Simulation summary

Compound, Method, Remark, log10 of the hole concentration in cm⁻³, Acceptor ionization energy EA [eV], Decimal logarithm of the compensation charge density in cm⁻³, Supersaturation expressed as a chemical potential difference [eV]
"4H-SiC crystal grown in hydrogen (10^−1 bar, 1500 °C, anion share 0.5) with Al incorporated at 10^19 cm⁻³ and then heat-treated at 1200 °C", r²SCAN, "hydrogen from H2 or its compound with the anion, whichever gives it the lower chemical potential", 18.25, 0.160, 12.95, -0.546